First-principles data

Calculations on (benzene)(1,3-cyclohexadiene)ruthenium adsorbed on a full inhibitor layer of bis(dimethylamino)dimethylsilane (bound by SiMe2(NMe2)2 → SiC6H17N2* + ½ H2; 1.9 per nm²), less one molecule per cell, on clean Ru(0001) (surface cell area 1.57 nm²) with transition-state theory on rev-vdW-DF2//r2SCAN+rVV10 (remark: not checked against measurements; with estimated vibrations) yield an Arrhenius parameter E$_{a}$ of molecular desorption at 250 °C of 1.78 eV, a log10(k$_{des}$/s⁻¹) for molecular desorption at 150 °C of -3.1, a log10(k$_{des}$/s⁻¹) for molecular desorption at 250 °C of 1.0 and a log10(k$_{des}$/s⁻¹) for molecular desorption at 350 °C of 3.7.

With transition-state theory on optB88-vdW//r2SCAN+rVV10, we obtain for tetrakis(ethylmethylamido)hafnium adsorbed on a full inhibitor layer of bis(dimethylamino)dimethylsilane (bound by SiMe2(NMe2)2 → SiC4H12N* + C2H6N*; 1.3 per nm²), less one molecule per cell, on clean W(110) (surface cell area 1.48 nm²) (remark: not checked against measurements; with estimated vibrations) an Arrhenius parameter E$_{a}$ of molecular desorption at 250 °C of 1.95 eV, a log10(k$_{des}$/s⁻¹) for molecular desorption at 150 °C of 0.9, a log10(k$_{des}$/s⁻¹) for molecular desorption at 250 °C of 5.3 and a log10(k$_{des}$/s⁻¹) for molecular desorption at 350 °C of 8.3.

With transition-state theory on HSE06-D3(BJ)//r2SCAN+rVV10, we obtain for hydridodimethylaluminium adsorbed on methylated amorphous SiO$_{2}$ with 2.8 Si-CH$_{3}$/nm² and 1.4 OH/nm² (model of SiOCH) (surface cell area 1.45 nm²) (remark: not checked against measurements; one patch of a glass that a learned potential made; the slab may have a lower form) an Arrhenius parameter E$_{a}$ of molecular desorption at 250 °C of 1.05 eV, a log10(k$_{des}$/s⁻¹) for molecular desorption at 150 °C of 5.2, a log10(k$_{des}$/s⁻¹) for molecular desorption at 250 °C of 7.6, a log10(k$_{des}$/s⁻¹) for molecular desorption at 350 °C of 9.2 and a log10(k$_{des}$/s⁻¹) for molecular desorption at 450 °C of 10.4.

Calculations on butylphosphonic acid adsorbed on clean Pt(111) (surface cell area 1.07 nm²) with transition-state theory on optB88-vdW//r2SCAN+rVV10 (remark: not checked against measurements; its electronic state is in doubt) yield an Arrhenius parameter E$_{a}$ of molecular desorption at 250 °C of 1.39 eV, a log10(k$_{des}$/s⁻¹) for molecular desorption at 150 °C of 2.5, a log10(k$_{des}$/s⁻¹) for molecular desorption at 250 °C of 5.7, a log10(k$_{des}$/s⁻¹) for molecular desorption at 350 °C of 7.9 and a log10(k$_{des}$/s⁻¹) for molecular desorption at 450 °C of 9.4.

Calculations on tetrakis(dimethylamido)hafnium adsorbed on bare TiN(100) (1.16 nm² cell) with transition-state theory on r2SCAN+rVV10 (remark: not checked against measurements) yield an Arrhenius parameter E$_{a}$ of molecular desorption at 250 °C of 2.92 eV, a log10 of the pre-exponential for desorption of the adsorbed molecule without reaction, in s⁻¹, at 250 °C of 23.6, a log10(k$_{des}$/s⁻¹) for molecular desorption at 150 °C of -11.3, a log10(k$_{des}$/s⁻¹) for molecular desorption at 250 °C of -4.6, a log10(k$_{des}$/s⁻¹) for molecular desorption at 350 °C of -0.1 and a log10(k$_{des}$/s⁻¹) for molecular desorption at 450 °C of 3.1.

Calculations on Ge2H6 adsorbed on amorphous Si3N4 with 4.3 NH2 and 4.3 NH per nm² (1.16 nm² cell) with transition-state theory on ωB97M-V//r2SCAN+rVV10 (remark: not checked against measurements; one patch of a glass that a learned potential made; the slab has a lower form) yield an Arrhenius parameter E$_{a}$ of molecular desorption at 250 °C of 0.46 eV, a log10(k$_{des}$/s⁻¹) for molecular desorption at 150 °C of 10.5, a log10(k$_{des}$/s⁻¹) for molecular desorption at 250 °C of 11.6, a log10(k$_{des}$/s⁻¹) for molecular desorption at 350 °C of 12.3 and a log10(k$_{des}$/s⁻¹) for molecular desorption at 450 °C of 12.8.

Calculations on acetylacetone (enol) adsorbed on OH-terminated amorphous Al$_{2}$O$_{3}$ (7.2 OH nm⁻²) (surface cell area 1.11 nm²) with transition-state theory on optB88-vdW//r2SCAN+rVV10 (remark: not checked against measurements; one patch of a glass that a learned potential made; the slab has a lower form) yield an Arrhenius parameter E$_{a}$ of molecular desorption at 250 °C of 1.40 eV, a log10(k$_{des}$/s⁻¹) for molecular desorption at 150 °C of 2.1, a log10(k$_{des}$/s⁻¹) for molecular desorption at 250 °C of 5.3, a log10(k$_{des}$/s⁻¹) for molecular desorption at 350 °C of 7.5 and a log10(k$_{des}$/s⁻¹) for molecular desorption at 450 °C of 9.0.

With transition-state theory on rev-vdW-DF2//r2SCAN+rVV10, we obtain for bis(ethylbenzene)molybdenum adsorbed on a full inhibitor layer of (dimethylamino)trimethylsilane (bound by SiMe3(NMe2) → SiC5H14N* + ½ H2; 2.0 per nm²), less one molecule per cell, on clean Mo(110) (surface cell area 1.54 nm²) (remark: not checked against measurements; a structure isn't fully relaxed; with estimated vibrations) an Arrhenius parameter E$_{a}$ of molecular desorption at 250 °C of 3.05 eV, a log10(k$_{des}$/s⁻¹) for molecular desorption at 150 °C of -17.3, a log10(k$_{des}$/s⁻¹) for molecular desorption at 250 °C of -10.3 and a log10(k$_{des}$/s⁻¹) for molecular desorption at 350 °C of -5.6.